DFT results

DD-r²SCAN gives the Zr_Al–Cl_O complex in alpha-Al2O3 (in its lowest form at each charge) (remark: the spin is unsure; not checked against measurements) a relaxation volume in charge state 0 of 24.3 Å^3. HSE06 gives the Mg_Si–Be_Si complex in 4H-SiC (No. 186) (in its lowest form at each charge) (remark: not checked against measurements) a relaxation volume in charge state 0 of 5.8 Å^3, a rate of change of formation energy with (001) in-plane biaxial tensile strain at charge 0 of -111 meV/%, a minimum ∂E_form/∂ε over orientations, uniaxial tension along [100] with lateral relaxation, charge state 0 of -101 meV/% and a maximum ∂E_form/∂ε over orientations, uniaxial tension along [100] with lateral relaxation, charge state 0 of 24 meV/%. r2SCAN gives the Sc_Hf–F_O complex in ordered Hf0.5Zr0.5O2 (No. 7) (an ordered alloy, in its lowest form at each charge) (remark: not checked against measurements) a relaxation volume ΔV_rel of the -2 charge state, Fermi energy at the valence band edge of 6.4 Å^3, a charge-state -2 relaxation volume, Fermi level pinned to the conduction band edge of 2.2 Å^3, a change in formation energy per unit tensile biaxial strain in the (001) plane for charge state -2 with the Fermi level at the valence band maximum of -40 meV/% and a dE^f/dε under [100] uniaxial tension, charge state -2, E_F = E_V of 47 meV/%. r2SCAN predicts that the Va_Cu–F_i complex in monoclinic CuAl (No. 12) (vacancy on the 4i Cu site whose nearest neighbor is Al at 2.49 Å, cell with β = 125°) has a defect relaxation volume (240-site supercell) of 3.8 Å^3, a distance from the point-defect atom to the closest aluminum atom of 1.88 Å, a d(F–vac) of 1.57 Å and a Bader net charge of the fluorine atom forming the defect of -1.07 e. r2SCAN predicts that one He atom captured by the V monovacancy in hexagonal VSi2 (No. 180) (He next to 10 Si and 4 V) (remark: rough, from a coarse k-mesh) has a relaxation volume of 1.4 Å^3. HSE06 predicts that a Rh_Ga center in zinc blende GaAs (No. 216) (in its lowest form at each charge) has a relaxation volume ΔV_rel of the -1 charge state, Fermi energy at the valence band edge of -0.8 Å^3, a charge-state -1 relaxation volume, Fermi level pinned to the conduction band edge of -19.6 Å^3, a change in formation energy per unit tensile biaxial strain in the (001) plane for charge state -1 with the Fermi level at the valence band maximum of 4 meV/% and a dE^f/dε under [110] uniaxial tension, charge state -1, E_F = E_V of 2 meV/%. r2SCAN gives the Sn_Hf–Lu_Hf complex in monoclinic HfO2 (in its lowest form at each charge) (remark: not checked against measurements) a relaxation volume in charge state 0 of 6.6 Å^3. PBEsol gives interstitial S in zinc-blende InP (F-43m) (in the lowest form on its migration path) (remark: the same calculation in r2SCAN missed its lab check) a relaxation volume in charge state 0 of 20.7 Å^3.